monoclinic CsLiTeBr4Cl2 (C2, #5), at p = 8 GPa by optB88-vdW (remark: doubtful) -> directional harmonic mean hole mass ⟨1/m_h*⟩⁻¹ 0.787 m_0
wolframite-type MgMoO4 (P2/c) by DFT (r2SCAN) (remark: doubtful) -> directional harmonic mean hole mass ⟨1/m_h*⟩⁻¹ 2.947 m_0
triclinic C14H14Cl2HgN2O (P-1, #2) by vdW-DF3-opt1 (remark: doubtful) -> directional harmonic mean hole mass ⟨1/m_h*⟩⁻¹ 3.106 m_0
BaPbHf2O6 (Pmm2), +6.75% shear strain between [001] and [010] by vdW-DF-cx (remark: doubtful) -> directional harmonic mean hole mass ⟨1/m_h*⟩⁻¹ 1.585 m_0
rhombohedral RbK2Cu3P2 (R-3m, #166) by r²SCAN+rVV10 -> directional harmonic mean hole mass ⟨1/m_h*⟩⁻¹ 0.750 m_0
triclinic C8H12S4 (P-1, #2), at p = 1.5 GPa by r²SCAN+D4 -> directional harmonic mean hole mass ⟨1/m_h*⟩⁻¹ 2.021 m_0
1:2 ordered perovskite Ba3MgTa2O9, at p = 9 GPa by hybrid DFT (HSE06) (remark: doubtful) -> directional harmonic mean hole mass ⟨1/m_h*⟩⁻¹ 1.195 m_0
cubic LiLuNiSi (F-43m, #216) by DFT (LDA) -> directional harmonic mean hole mass ⟨1/m_h*⟩⁻¹ 0.357 m_0, Hill shear modulus 68.37 GPa, Young's modulus (Voigt–Reuss–Hill average) 173.0 GPa, C11 208.0 GPa, C12 80.44 GPa